DFT results

Task: estimate the DFT-r2SCAN result for niobium substituting for zirconium paired with a zirconium vacancy in m-ZrO2 (in the q = -3 charge state) (remark: such values missed their lab check).
Answer: defect-induced change in the 1s binding energy of one oxygen atom 1.3 Å from the center of the defect (initial-state model, relative to the perfect crystal) -0.36 eV, defect-induced change in the 1s binding energy of one oxygen atom 1.4 Å from the center of the defect (initial-state model, relative to the perfect crystal) -0.11 eV, defect-induced change in the 1s binding energy of one oxygen atom 2.5 Å from the center of the defect (initial-state model, relative to the perfect crystal) 0.00 eV, defect-induced change in the 1s binding energy of one oxygen atom 2.6 Å from the center of the defect (initial-state model, relative to the perfect crystal) -1.22 eV, initial-state O 1s ΔBE referenced to the defect-free host (1 atom, distance to defect center 2.8 Å, algebraic minimum over 2 nonequivalent sites at that distance) -0.92 eV and initial-state O 1s core-level binding energy shift relative to the pristine crystal for an atom 2.8 Å from the defect center (higher value of 2 inequivalent site types at that distance) -0.45 eV

Task: estimate the DFT-r2SCAN result for Hf on Ga's site next to In on Ga's site in β-Ga2O3 (C2/m) (charge +1, on the Ga site with 6 O at 1.94 to 2.07 Å) (remark: such values missed their lab check).
Answer: O 1s binding-energy shift from the defect-free crystal in the initial-state approximation (average of 2 atoms 1.4 Å from the defect center) 0.40 eV, initial-state O 1s ΔBE referenced to the defect-free host (1 atom, distance to defect center 2.5 Å, algebraic minimum over 2 nonequivalent sites at that distance) 0.31 eV, initial-state O 1s core-level binding energy shift relative to the pristine crystal for an atom 2.5 Å from the defect center (higher value of 2 inequivalent site types at that distance) 0.67 eV, initial-state O 1s ΔBE referenced to the defect-free host (1 atom, distance to defect center 2.6 Å, algebraic minimum over 2 nonequivalent sites at that distance) 0.35 eV, initial-state O 1s core-level binding energy shift relative to the pristine crystal for an atom 2.6 Å from the defect center (higher value of 2 inequivalent site types at that distance) 0.42 eV and O 1s binding-energy shift from the defect-free crystal in the initial-state approximation (average of 2 atoms 3.3 Å from the defect center) 0.61 eV

Q: What does DFT-r2SCAN give for germanium substituting for yttrium paired with silicon substituting for yttrium in cubic Y2O3 (Ia-3) (q = +2, 6-fold coordinated Y site, host Y–O bond lengths 2.25–2.33 Å) (remark: such values missed their lab check)?
A: The defect-induced change in the 1s binding energy of one oxygen atom 3.5 Å from the center of the defect (initial-state model, relative to the perfect crystal) is 1.09 eV, the defect-induced change in the 1s binding energy of one oxygen atom 3.6 Å from the center of the defect (initial-state model, relative to the perfect crystal) is 1.35 eV and the defect-induced change in the 1s binding energy of one oxygen atom 4.6 Å from the center of the defect (initial-state model, relative to the perfect crystal) is -0.20 eV.